First-principles data

thermal (plasma-free) ALD of W on W(110), WO₂Cl₂ + O₂ chemistry, doses: 10 Pa for 2 s then 100 Pa for 10 s, with 5 s purges by a mean-field microkinetic model on r2SCAN+rVV10//rev-vdW-DF2 (worse than guessing on published processes) (remark: this model missed its lab check; saturation is unsure, as dense layers rebuild the surface; no growth of W, with solid W17O47 favoured; that may be false, as this functional puts deposition too far uphill) => net growth per cycle (GPC) of W at 200 °C 0.00 atoms/nm², net growth per cycle (GPC) of W at 300 °C 0.00 atoms/nm², net growth per cycle (GPC) of W at 400 °C 0.00 atoms/nm²